According to DFT-r2SCAN, W diffusion by exchange with a vacancy in ruthenium monosilicide (Pm-3m) (on Ru's site, paired with a vacancy of Ru) has a Bader atomic charge of tungsten in the transition-state configuration of -0.09 e, a m_W at the TS of 0 μ_B, a relaxation volume ΔV_rel at the transition state of 3.3 Å³ and a minimum W-Si distance at the transition state of 2.37 Å.

At the r2SCAN on r2SCAN+rVV10 geometries level, a W atom (in Cl3W; bonded to 3 Cl, and to 4 W of the surface) of the adsorbed product of the step WCl4* → WCl3* + Cl* (earlier: WCl5 dissociates at its bond to Cl) on bare W(110) (coverage 0.88 per nm²) (remark: the product may have lower forms) shows a Bader effective charge of tungsten in the ground state of 0.69 e, a QTAIM charge of W in the presence of the core hole, including the hole's charge of 0.28 e and a number of electrons gained by the adsorbate on core-hole formation from Bader analysis, which overestimates the charge transfer of 1.30.

According to r2SCAN on r2SCAN+rVV10 geometries, a W atom (in F5W; bonded to 5 F, and to O of the surface) of reacted WF6 (split into F5OW (with O from the slab, with no bond to the surface) and F (on Mg)) on hydroxylated MgO(111), with 13.1 bridging OH per nm² (coverage 1.09 per nm²) (remark: other products may be lower) has a Bader effective charge of tungsten in the ground state of 3.27 e.